With DFT-r2SCAN, we obtain for tetragonal Ga2Rh4CoCr (P4/mmm) a reflectance (450 nm) of 50 %, a reflectance (550 nm) of 54 %, a reflectance (633 nm) of 56 % and a reflectance (650 nm) of 57 %.